Computed values

When CoRh2In [Fm-3m] is calculated with MS-PBEl (remark: doubtful: it includes the strain energy of another functional's geometry), the enthalpy of formation is -0.17 eV/atom.